Simulation summary

Calculations on Hf$_{3}$GaC (Pm-3m) with PET-OMat-S (machine-learned potential) yield an E$_{form}$ of -0.50 eV atom⁻¹.

With mBEEF, we obtain for Sc$_{2}$CrCu$_{9}$ (P4/mmm) (remark: doubtful: it includes the strain energy of another functional's geometry) an E$_{form}$ of 0.01 eV atom⁻¹.

With TM, we obtain for BaSrPt$_{2}$Ge$_{6}$ (Amm2) (remark: doubtful: it includes the strain energy of another functional's geometry) an E$_{form}$ of -0.67 eV atom⁻¹.

With HSE06, we obtain for Cr$_{6}$InP (Pm-3) an E$_{form}$ of 0.86 eV atom⁻¹.

Calculations on HfZrN$_{2}$ (P-6m2) with r²SCAN+SOC (remark: doubtful: it includes the strain energy of another functional's geometry) yield an E$_{form}$ of -1.88 eV atom⁻¹.

With PET-OMat-S (machine-learned potential), we obtain for Fe$_{6}$CoPtNi$_{4}$ (Amm2) an E$_{form}$ of -0.06 eV atom⁻¹.

Calculations on ScAuIn (P-62m) with LDA (remark: doubtful: it includes the strain energy of another functional's geometry) yield an E$_{form}$ of -0.72 eV atom⁻¹.

With LDA, we obtain for SbAlPAs (Pmm2) (remark: doubtful: it includes the strain energy of another functional's geometry) an E$_{form}$ of 0.02 eV atom⁻¹.

Calculations on TiPd$_{3}$Si$_{5}$ (Imm2) with PBEsol yield an E$_{form}$ of -0.38 eV atom⁻¹.

With PBEsol, we obtain for SrLa2Zn3Ag3 (P-62m) an E$_{form}$ of -0.27 eV atom⁻¹.

Calculations on Os$_{4}$O$_{5}$ (Cmcm) with OFR2 (remark: doubtful: it includes the strain energy of another functional's geometry) yield an E$_{form}$ of -0.18 eV atom⁻¹.

Calculations on C$_{6}$H$_{4}$ClAs$_{3}$ (P-1) with rVV10 yield an E$_{form}$ of 0.26 eV atom⁻¹.

With PBEsol, we obtain for MgHgGe$_{2}$As$_{4}$ (I-4) an E$_{form}$ of -0.10 eV atom⁻¹.

With rVV10, we obtain for TiPt$_{2}$S$_{2}$Se$_{4}$ (P3m1) an E$_{form}$ of -0.66 eV atom⁻¹.

Calculations on MgP$_{4}$O$_{8}$ (P-1) with PBEsol yield an E$_{form}$ of -1.55 eV atom⁻¹.

Calculations on Zr$_{2}$I$_{5}$Br (Amm2) with HSE06+D3(BJ) yield an E$_{form}$ of -1.50 eV atom⁻¹.

With PBEsol, we obtain for BaVF$_{6}$ (R-3) an E$_{form}$ of -3.32 eV atom⁻¹.

Calculations on ZrNb$_{3}$Co (R3m) with r²SCAN yield an E$_{form}$ of 0.14 eV atom⁻¹.

Calculations on Ni$_{2}$SnCuIn$_{2}$ (P-6m2) with r²SCAN yield an E$_{form}$ of 0.42 eV atom⁻¹.

With GAM, we obtain for AgSbS$_{2}$ (P4mm) an E$_{form}$ of -0.09 eV atom⁻¹. In the lab, AgSbS2 (phase not stated) shows a formation enthalpy of -103 kJ/mol (298 K, EMF).

With r²SCAN, we obtain for Eu2YAl6Ge6 (P-31m) (remark: doubtful: it includes the strain energy of another functional's geometry) an E$_{form}$ of -0.51 eV atom⁻¹.

With r²SCAN, we obtain for WCo$_{3}$ (Pm-3n) (spins ferromagnetic) an E$_{form}$ of 0.19 eV atom⁻¹.

With BEEF-vdW, we obtain for Nb$_{4}$ZnC$_{2}$As (P-6m2) an E$_{form}$ of -0.53 eV atom⁻¹.

With HSE06, we obtain for Ta3Ag (Pm-3n) an E$_{form}$ of 0.29 eV atom⁻¹.

With RPA@r²SCAN, we obtain for HfZrNb$_{2}$N$_{4}$ (P3m1) (remark: doubtful: it includes the strain energy of another functional's geometry) an E$_{form}$ of -0.97 eV atom⁻¹.

Calculations on HfTa2Se4 (C2/m) with r²SCAN (remark: doubtful: it includes the strain energy of another functional's geometry) yield an E$_{form}$ of -0.98 eV atom⁻¹.

Calculations on BrI (Cmcm) (started as Cmcm) with r²SCAN+D3(BJ) yield an E$_{form}$ of -0.34 eV atom⁻¹. Experimentally, BrI (Cmc21) has a formation enthalpy of -10.5 kJ/mol (298 K).

With MACE-MPA-0 (machine-learned potential), we obtain for K$_{2}$PdSe$_{2}$ (Cmc2$_{1}$) an E$_{form}$ of -0.90 eV atom⁻¹.

With HSE06, we obtain for Ga$_{2}$Bi$_{2}$Te$_{5}$ (P-3m1) (remark: doubtful: it includes the strain energy of another functional's geometry) an E$_{form}$ of -0.22 eV atom⁻¹.

With rVV10, we obtain for PdZrMoSe$_{6}$ (P3m1) an E$_{form}$ of -0.58 eV atom⁻¹.

With PBEsol, we obtain for Ba$_{2}$NiN$_{2}$ (I4/mmm) an E$_{form}$ of -0.46 eV atom⁻¹.

Calculations on IrNi$_{11}$ (P-62m) with BEEF-vdW yield an E$_{form}$ of 0.02 eV atom⁻¹.